First-principles data

Crystal; Symmetry; Case; Method; Remark; Result
Cs2InBr3Cl2; Cm; -; PBEsol; doubtful: two programs disagree under PBEsol; hole mass (harmonic mean over directions) 1.462 m_e
scheelite SrWO₄; I4₁/a; lutetium substituting for strontium (LuSr), dopant: Lu, 25%; r2SCAN; -; net spin moment of the cell 1 μB
Ta₂NbRu; Fm3̄m; neutral tantalum-site vacancy (VTa), 32-atom simulation cell; HSE06; -; density of states within about 0.4 eV of the Fermi level 0.598 states/eV per atom
Sc₃InAl₂N₆; Pmmm; tin substituting for aluminum (SnAl), 1 out of 8; HSE06; -; "calculated widest gap near the Fermi level 1.960 eV; calculated gap between filled and empty levels 0.000 eV"
Mg₁₄InSn; P4/mmm; neutral magnesium-site vacancy (VMg) (site 3 of 5), 32-atom simulation cell; r2SCAN; -; density of states within about 0.4 eV of the Fermi level 0.384 states/eV per atom
TiCoNi₂Si₂; P2₁/m; -; PET-OMat-S (machine-learned potential); without LO-TO splitting; highest zone-center phonon frequency 434 cm⁻¹
SrCaScAgTe₄; P2/m; -; HSE06; -; "mean distance from Ca to its 6 nearest neighbours 3.167 Å; mean distance from Sr to its 6 nearest neighbours 3.301 Å"
Hf2NbCr2C5; R3m; neutral Hf-on-Nb antisite, 40-atom cell; r2SCAN; -; "density of states within about 0.4 eV of the Fermi level 0.283 states/eV per atom; spin polarisation near the Fermi level 40.08 %; net spin moment of the cell 15.32 μB; largest spin moment on one atom 2.127 μB"
Nb₂WMo₃; Cmmm; (010) slab, 13.5 Å slab; PET-OMAD-S (machine-learned potential); -; surface energy 3.0 J/m²
SrAu₂SiSe₄; I222; (010) slab, 15.4 Å slab; HSE06; -; "mean distance to the nearest neighbour 2.436 Å; distance between the film's outermost nuclei 14.71 Å; shortest distance between two atoms 2.288 Å"
Mg₂Pd₄Sn₃; C2/m; (001) slab, 9.1 Å slab; HSE06; -; calculated band gap 0.0 eV
Ca₄BiTe₂I; I4/mmm; neutral iodine-on-calcium antisite defect (ICa) (next to 2 Bi, 2 I and 2 Te), 32-atom simulation cell; PBEsol; -; "mean outward shift of the defect site's first shell of neighbours 0.204 Å; largest shift of a host atom 0.801 Å"
Hf₂TaS₄Se₂; P3m1; -; HSEsol; -; density of states within about 0.4 eV of the Fermi level 0.228 states/eV per atom
NbRh₄Al₅; P4/mmm; (110) slab, 8.3 Å slab; PBEsol; -; density of states within about 0.2 eV of the Fermi level 0.502 states/eV per atom
AgAlSiTe₄; I4̄; neutral lithium interstitial defect (Liᵢ), pure-element reservoirs, 35-atom supercell; r2SCAN; -; formation energy 0.0 eV
HfTiGe₂O₈; Cm; neutral germanium self-interstitial (Geᵢ), 36-atom simulation cell; r2SCAN+rVV10; doubtful; calculated widest gap near the Fermi level 1.982 eV